Simulation summary

r2SCAN predicts that AuO₆Sc₃ in P1̄ has a calculated E_gap of 2.21 eV.

r2SCAN predicts that a (010) film of Ba5ZnIn2 (about 7 Å thick (on the ordered crystal's own axes)) has a calculated E_gap of 0.00 eV.

r2SCAN+SOC gives the (0001) surface of Ta2W3 in R-3m (13.9 Å film) a calculated E_gap of 0.00 eV.

r2SCAN+rVV10 gives the (100) surface of BaNi2Ga2 in I4/mmm (4.2 Å film) a calculated E_gap of 0.00 eV.

HISS+SOC predicts that a (001)-oriented film of BiMg₄Pd (≈10-Å-thick layer, indices in the ordered crystal's lattice basis) has a calculated E_gap of 0.00 eV.

HSE06 predicts that a (100)-oriented surface of Rh2O3(II)-type Fe₂O₃ (10.3 Å thick film) (remark: doubtful) has a calculated E_gap of 0.52 eV. In experiments on bulk Fe2O3 (α, R-3c), the band gap is 2.2 eV (pure).

r2SCAN predicts that the (100) surface of MgNb2S4 in Pnnm (14.3 Å film) has a calculated E_gap of 0.00 eV.

HSE06 gives a (010)-oriented surface of Mg₂ScSn₃ in Cmmm (21.4 Å thick film) a calculated E_gap of 0.00 eV.